DFT results

* rhodium in #225, randomly distributed substitutional V on Rh sites, 12.0 defects per 100 lattice sites: DFT-PBEsol RMS atomic displacement from lattice sites 0.05 angstrom, max. principal strain vs. ideal crystal of equal volume, any cell, ±2 % points 0.1 %